First-principles data

Hf2ZrSe3Te3 (P3m1), +1% biaxial strain in the (0001) plane | PBE+D3(BJ) | volume 27.0 Å³/atom
Pd5Al3 (Pbam, no. 55), -3% biaxial strain in the (010) plane | MEAM (force field) | volume 13.1 Å³/atom